Calculated properties

## low-density amorphous structure of InGaZnO₄ at 4.75 grams per cubic centimetre, O atom (bonded to 1 In and 2 Zn; 3.06 Å from the defect) at an O vacancy holding two H (charge 0; as two H on metals; the missing O was bonded to 2 In and 1 Zn; nearest metals In at 2.1 Å, In at 2.5 Å, Zn at 2.5 Å, Zn at 2.6 Å and Zn at 3.7 Å)
DFT (r2SCAN) results
remark: such values missed their lab check; a learned potential made the glass
quadrupole coupling C_Q of ¹⁷O: 5.34 MHz
field-gradient asymmetry η: 0.39

## amorphous In-Ga-Zn oxide (In:Ga:Zn = 1:3:6), O atom (bonded to 1 Ga and 3 Zn; 3.54 Å from the defect) at an O vacancy holding two H (charge +2; as one H on metal and a hydroxyl; the missing O was bonded to 1 In, 1 Ga and 2 Zn; nearest metals Ga at 1.9 Å, Zn at 2.0 Å, Zn at 2.2 Å, In at 3.1 Å and Ga at 3.5 Å)
LAK on r2SCAN geometries results
remark: such values missed their lab check; a learned potential made the glass
quadrupole coupling C_Q of ¹⁷O: 1.83 MHz